Compound & Symmetry & Case & measured & Theory & Remark & Theoretical Eg^dir [eV] \\
\hline
ordered Ge0.25Si0.75O2 & C2/m & P = 4 GPa & - & HSE06@PBE & - & 6.114 \\
Mg2PbSe2S & Cmc2_1 & - & - & GGA-PBEsol & - & 2.308 \\
Si2GeSn & P-4m2 & -2.4% biaxial strain in the (001) plane & - & GGA-PBEsol & doubtful: the gap is so narrow that the bands may be crossed or inverted & 0.254 \\
ordered Al0.5In1.5O3 & R3 & biaxially strained by +1.6% in the (0001) plane & - & HSE03 & - & 2.821 \\
InBN2 & P3m1 & - & - & HSEsol & - & 1.894 \\
Cd2SSe & P-4m2 & - & - & GW (G0W0 from LDA) & - & 1.448 \\
vacancy-ordered double perovskite Rb2TeCl6 & - & biaxially strained by -2.4% in the (001) plane & - & GGA-PBEsol & - & 2.754 \\
polar orthorhombic HfO2 & Pca2_1 & biaxially strained by +1.5% in the (001) plane & unstrained HfO2 (phase not stated): smallest direct gap 5.9 eV & HSE06@PBE & - & 6.572 \\
TiWO5 & I4mm & - & - & DFT-LDA & - & 0.584 \\
Pb2ZrSnO6 & P4mm & biaxially strained by +1% in the (110) plane & - & r2SCAN meta-GGA & - & 3.091 \\
Na2HCl & R-3m & (0001) biaxial strain, ε∥ = +3%, ε⊥ = 0 & - & DFT-LDA & - & 3.657 \\
YZrNO2 & Pmma & - & - & GGA-PBE & - & 1.103 \\